Simulation summary

Calculations on tetragonal OsO<sub>4</sub> (I-42m) with r2SCAN+rVV10 yield an in-plane electron effective mass m*<sub>ab</sub> of 2.4 m_0 and an electron effective mass along c of 1.6 m_0. Calculations on rhombohedral K<sub>2</sub>Ac<sub>2</sub>RhO<sub>7</sub> (R-3c) with DFT-r2SCAN yield an in-plane electron effective mass m*<sub>ab</sub> of 3.5 m_0 and an electron effective mass along c of 20 m_0. With r2SCAN+rVV10, we obtain for monoclinic Tl<sub>3</sub>TbBi<sub>2</sub>Se<sub>6</sub> (C2/m) an electron effective mass m<sub>e</sub>* at 12° to [10−1] of 0.16 m_0, a conduction-band effective mass along b of 0.32 m_0 and an electron effective mass m<sub>e</sub>* at 17° to [101] of 0.42 m_0. With DFT-r2SCAN, we obtain for Ga(SO4)F (P-1) a conduction-band effective mass 13° off the bc-plane normal of 0.51 m_0, an electron m* at 18° relative to the a–b plane normal of 0.58 m_0 and a m<sub>e</sub>* at 13° from b of 0.73 m_0. Calculations on orthorhombic LuRhO<sub>3</sub> (Pnma) with DFT-r2SCAN yield an electron effective mass along c of 2.1 m_0, an electron effective mass along [100] of 2.3 m_0 and a conduction-band effective mass along b of 23 m_0. Calculations on monoclinic WTeO<sub>6</sub> (P2<sub>1</sub>/c) with DFT-r2SCAN yield an electron m* at 3° relative to the a–b plane normal of 0.53 m_0, a conduction-band effective mass along b of 0.59 m_0 and a m<sub>e</sub>* at 3° from a of 0.61 m_0. With DFT-r2SCAN, we obtain for hexagonal Sc<sub>2</sub>(HPO<sub>3</sub>)<sub>3</sub> (P6<sub>3</sub>/m) an in-plane electron effective mass m*<sub>ab</sub> of 5.7 m_0 and an electron effective mass along c of 1.0 m_0. Calculations on KGdW2O8 (C2/c) with DFT-r2SCAN yield an effective electron mass m*<sub>e</sub> (∥ [10−1]) of 2.6 m_0, an electron m* at 21° relative to the a–b plane normal of 3.8 m_0 and a conduction-band effective mass along b of 18 m_0. Calculations on double perovskite Sr<sub>2</sub>InSbO<sub>6</sub> with DFT-r2SCAN yield a conduction-band effective mass along b of 0.35 m_0, an electron m* at 6° relative to the a–b plane normal of 0.39 m_0 and a m<sub>e</sub>* at 6° from a of 0.41 m_0. Calculations on scheelite TmVO<sub>4</sub> with DFT-r2SCAN yield an in-plane electron effective mass m*<sub>ab</sub> of 2.1 m_0 and an electron effective mass along c of 8.0 m_0. Calculations on Li4PdHfO6 (C2) with DFT-r2SCAN yield an electron effective mass m<sub>e</sub>* at 6° to [101] of 1.2 m_0, a conduction-band effective mass along b of 3.7 m_0 and an electron effective mass m<sub>e</sub>* at 6° to [10−1] of 12 m_0. Calculations on monoclinic SrAgSbSe<sub>3</sub> (P2<sub>1</sub>/m) with r2SCAN+rVV10 yield a conduction-band effective mass along b of 0.13 m_0, a m<sub>e</sub>* at 5° from a of 0.34 m_0 and an electron m* at 5° relative to the a–b plane normal of 7.0 m_0.